Simulation summary

| Formula | Symmetry | Theory | Formation energy per atom [eV/atom] |
|---|---|---|---|
| La2SmO3I3 | Cmme | r²SCAN | -3.04 |